Computed values

At the DFT-r2SCAN level, monoclinic Ru2Rh (space group Cm) shows an electronic DOS at the Fermi energy of 0.85 per eV per atom.
At the DFT-r2SCAN level, Mg2Ni12P7 (space group P-6) shows an electronic DOS at the Fermi energy of 0.64 per eV per atom.
At the DFT-r2SCAN level, tetragonal Mg2Pd9Au (space group P4/mmm) shows an electronic DOS at the Fermi energy of 0.89 per eV per atom.
According to DFT-r2SCAN, orthorhombic BaMg4Ga (space group Pmma) has an electronic DOS at the Fermi energy of 0.37 per eV per atom.
According to DFT-r2SCAN, monoclinic Cr2Pd4Pt3 (space group C2/m) has an electronic DOS at the Fermi energy of 1.13 per eV per atom.
At the r2SCAN+rVV10 level, monoclinic BiSbAs (space group Cm) shows an electronic DOS at the Fermi energy of 0.067 per eV per atom.
At the DFT-r2SCAN level, tetragonal Ta2MnRh (space group P4/mmm) shows an electronic DOS at the Fermi energy of 0.64 per eV per atom.
At the DFT-r2SCAN level, tetragonal Fe4Ir15Pd (space group P4/mmm) shows an electronic DOS at the Fermi energy of 0.93 per eV per atom.
According to DFT-r2SCAN, monoclinic La2PtGe (space group P21/m) has an electronic DOS at the Fermi energy of 0.31 per eV per atom.
According to DFT-r2SCAN, tetragonal UPdSb2 (space group P4/nmm) has an electronic DOS at the Fermi energy of 0.57 per eV per atom.
According to DFT-r2SCAN, CaCuSn (space group Imm2) has an electronic DOS at the Fermi energy of 0.34 per eV per atom.
According to DFT-r2SCAN, orthorhombic Zr3AuZn3 (space group Imm2) has an electronic DOS at the Fermi energy of 0.63 per eV per atom.
At the DFT-r2SCAN level, tetragonal Mn2AlSi (space group I4/mmm) shows an electronic DOS at the Fermi energy of 0.62 per eV per atom.
At the r2SCAN+rVV10 level, monoclinic Ag2PS5 (space group Cm) shows an electronic DOS at the Fermi energy of 0.33 per eV per atom.
According to DFT-r2SCAN, rhombohedral SrCo2Ga (space group R-3m) has an electronic DOS at the Fermi energy of 0.37 per eV per atom.
At the r2SCAN+U level, rhombohedral K2NiRh3F12 (space group R-3m) shows an electronic DOS at the Fermi energy of 0.25 per eV per atom.
At the DFT-r2SCAN level, tetragonal TaW4Ir5 (space group P4/mmm) shows an electronic DOS at the Fermi energy of 0.46 per eV per atom.
At the DFT-r2SCAN level, tetragonal ScTiCoRh (space group P4mm) shows an electronic DOS at the Fermi energy of 0.43 per eV per atom.
At the DFT-r2SCAN level, tetragonal MoCr2MnAl2 (space group P4mm) shows an electronic DOS at the Fermi energy of 0.46 per eV per atom.
At the DFT-r2SCAN level, trigonal Mg6Rh2Ir (space group P-3m1) shows an electronic DOS at the Fermi energy of 0.32 per eV per atom.
According to DFT-r2SCAN, LaMgSi (space group I4/mmm) has an electronic DOS at the Fermi energy of 0.41 per eV per atom.
According to DFT-r2SCAN, Sc2AuSi (space group Amm2) has an electronic DOS at the Fermi energy of 0.32 per eV per atom.
According to DFT-r2SCAN, Sr2PdAg2 (space group C2/m) has an electronic DOS at the Fermi energy of 0.39 per eV per atom.
At the DFT-r2SCAN level, Ca2ZnSn (space group Fm-3m) shows an electronic DOS at the Fermi energy of 0.18 per eV per atom.
According to DFT-r2SCAN, monoclinic Y2Ga2Al3 (space group C2/m) has an electronic DOS at the Fermi energy of 0.40 per eV per atom.
According to DFT-r2SCAN, Sc2ZrZn6 (space group P6/mmm) has an electronic DOS at the Fermi energy of 0.54 per eV per atom.
According to DFT-r2SCAN, monoclinic NaCuZrTe2S (space group C2/m) has an electronic DOS at the Fermi energy of 0.11 per eV per atom.
At the DFT-r2SCAN level, cubic NbWMoMn (space group F-43m) shows an electronic DOS at the Fermi energy of 0.31 per eV per atom.
At the DFT-r2SCAN level, monoclinic Ta2Se2S (space group P21/m) shows an electronic DOS at the Fermi energy of 0.34 per eV per atom.
According to DFT-r2SCAN, tetragonal SrCo4Al8 (space group I4/mmm) has an electronic DOS at the Fermi energy of 0.43 per eV per atom.
According to DFT-r2SCAN, tetragonal VFe4Ir15 (space group P4/mmm) has an electronic DOS at the Fermi energy of 0.86 per eV per atom.
According to DFT-r2SCAN, hexagonal NdAuSb (space group P63/mmc) has an electronic DOS at the Fermi energy of 0.047 per eV per atom.